First-principles data

Within rev-vdW-DF2, Mo((CH3)3CN)2(N(CH3)2)2 adsorbed on Mo(110) precovered with 11.4 Si per nm² (slab cell with a surface area of 1.75 nm²) (remark: this method missed its lab check on clean surfaces; the surface itself rearranges) is found to have an E_ad (negative = bound) of -2.59 eV and an adsorption energy penalty vs. the clean surface (positive = weaker binding) of 2.09 eV.

The etch step (*O)2SiF2 + HF(g) + H2O(g) → (*O)SiF3 + *OH + H2O(g) (HF breaking the Si-O back bond, with H2O as the proton's relay; once the site has reacted with 1 HF) on hydroxylated low-cristobalite SiO2(101) with 4.9 non-geminal silanols per nm² (1.63 nm² slab cell) was studied in RPBE//r²SCAN+rVV10 (remark: not checked against measurements), where its total adsorption energy of both molecules before reaction, negative if bound equals -0.70 eV, its energy of reaction between the separated reactants and the separated products equals -0.03 eV, its energy of reaction at the most favorable site found, from isolated reactants to desorbed products equals -0.29 eV, its reaction energy with products still adsorbed, relative to the separated reactants equals -0.35 eV and its desorption energy of the product molecule equals 0.32 eV.

Within r²SCAN, an O atom (bonded to 3 Ga; 3.05 Å from the defect) at interstitial H (charge -1; as a hydroxyl; nearest metals Ga at 2.5 Å, Ga at 2.5 Å, Ga at 2.5 Å, In at 2.5 Å and Ga at 3.1 Å) in amorphous In-Ga-O with In:Ga = 1:1 (remark: such values missed their lab check; a learned potential made the glass; metals trap two of the electrons, and in HSE06 such forms are almost never as stable as charge +1; includes a lasting rearrangement of the glass) is found to have a ¹⁷O QCC (C_Q) of 2.39 MHz and a quadrupole asymmetry parameter η of 0.65.

The reaction Mo(PhEt)2 → C16H19Mo* + H* (by C-H scission; Mo(PhEt)2 = bis(ethylbenzene)molybdenum) at a full inhibitor layer of aniline (bound by aniline → C6H6N* + ½ H2; 2.0 per nm²), less one molecule per cell, on W(110) (clean surface) (in-plane cell area 1.48 nm²) was studied in optB88-vdW//r²SCAN+rVV10 (remark: not checked against measurements), where its transition-state energy relative to the adsorbed state equals 0.46 eV.

A free-standing 0.24 nm thick (111) film of Al3Sc (Pm-3m) (1 atomic layer) was studied in r²SCAN (remark: this method missed its lab check on elements' work functions), where its Φ equals 4.27 eV.

an Y_Hf–V_O pair at the 180° domain wall lying in the (100) plane of the polar o-phase (Pca2₁) of HfO2 (unreversed tetragonal mode, in-register polar layers, q = +1, pair at nonpolar parent positions (0.5, 0, 0.5) and (0.25, -0.25, 0.25), O site (CN = 3), A_DW = 51 Å² per pair) was studied in HSE06 on r²SCAN+rVV10 geometries (remark: not checked against measurements; uncorrected for its images' field, which can attract the wall), where its magnitude of the energy change of the defect from one domain to the other equals 0.208 eV.

Within TASK, an O vacancy with added N near the interface of amorphous SiO2 on amorphous InGaZnO4 (6.4 Å into the amorphous InGaZnO4 from interface 1) (remark: one site in one model; includes a wider rearrangement of the stack; an unsure charge correction; the same calculation in HSE06 missed its lab check) is found to have a defect level (+4/-1) above E_V of a-InGaZnO4 of 1.16 eV.

Within transition-state theory on optB88-vdW//r²SCAN+rVV10, the reaction O-H* + Hf(NMe2)4 → O-Hf(NMe2)3* + HNMe2 (Hf(NMe2)4 = tetrakis(dimethylamido)hafnium) at a full inhibitor layer of aniline (bound by aniline + OH* → C6H6N* + H2O; 3.6 per nm²) on native cobalt oxide, modelled as wurtzite CoO(0001) with 5.7 bridging OH/nm² (10 Pa gas pressure, 1.40 nm² cell) (remark: not checked against measurements; this method nearly closes the oxide's gap; with estimated vibrations) is found to have an Arrhenius activation energy for reaction from the adsorbed state (250 °C) of 1.09 eV, a log10 of the first-order rate constant for reaction of the adsorbed species, in s⁻¹, at 250 °C of -2.7 and a decadic logarithm of the reaction probability per incident molecule at 250 °C of -12.9.